Simulation summary

r2SCAN run on Al1 F19 H20 Mg5 O21 Zn14 [P1] finished: density = 4.20 g/cm³, energy relative to competing phases = 25 meV atom⁻¹, E_coh = 3.99 eV/atom
r2SCAN+rVV10 run on gallium(III) sulfide (Ga2S3) [P-3c1] finished: minimum energy separation to the next conduction band for states near the CBM = 0.29 eV, electron effective mass in the lightest direction = 0.35 m_e, heaviest principal electron mass = 0.49 m_e, energy separation between the CBM and the opposite-spin conduction band edge = 0.00 eV, energy of the next band above the CBM at the same k-point, relative to the CBM = 0.37 eV, minimum VB1–VB2 splitting over states near the VBM = 0.00 eV
a fit to the RPA's screening (on r2SCAN's bands) run on MgCd2Se2S [Cmc21] finished: screening wave vector = 1.18 Å⁻¹
r2SCAN run on B1 Be3 N3 [R3m], hydrogen interstitial defect (H_i) (remark: in a cell of 28 atoms) finished: binding energy of a single interstitial H atom = -2.57 eV, effective volume of one added hydrogen atom = 10.7 Å^3
a learned potential, on slabs that it relaxed and DFT didn't run on B2 Fe8 Sb1 [P422] finished: area-weighted surface energy of the Wulff shape (MLIP-relaxed slabs, no DFT relaxation) = 1.92 J/m2, percentage area of the dominant form in the equilibrium habit, from slabs optimised with a machine-learned interatomic potential and not DFT = 40 %, flatness of the Wulff polyhedron based on surface slabs relaxed only with a machine-learned force field = 1, elongation of the Wulff construction from slabs optimized with a machine learning interatomic potential but not with DFT = 1.01, Wulff particle sphericity Ψ (surface slabs relaxed by a machine-learning force field, not DFT) = 0.96
r2SCAN run on Ga4 Re12 W13 [I-43m], (310)-oriented surface finished: work function = 4.61 eV
HSE06 run on Al1 Cu1 Ge1 P4 Si1 [Pc] finished: computed minimum direct energy gap = 1.76 eV, computed energy gap including spin-orbit interaction = 1.32 eV
r2SCAN+rVV10 run on full-Heusler Fe2NbGa [Fm-3m] finished: largest atomic magnetic moment = 2.16 μ_B, saturation magnetization = 0.00 T, magnitude of the spin polarisation P at the Fermi energy = 0.00 %, energy gain of the FM state over the most stable alternative spin configuration = -71.9 meV per magnetic atom
r2SCAN+U+rVV10 run on Cu1 Nb2 O9 Sr3 [C2/m] finished: atomic volume = 12.8 Å3/atom
the RPA on parting layers (on PBEsol's orbitals, with r2SCAN+D4's spacing and relaxation) run on Ga1 Si4 Te1 [R3m] finished: RPA exfoliation energy = 12.2 meV/Å²
r2SCAN run on Ni4 Sn3 Zr3 [I-4m2], (001)-oriented surface, no spin finished: E_surf = 1.74 J/m2
HSE06 run on Ba1 Nb2 O4 [Pbcn] finished: computed E_gap = 1.44 eV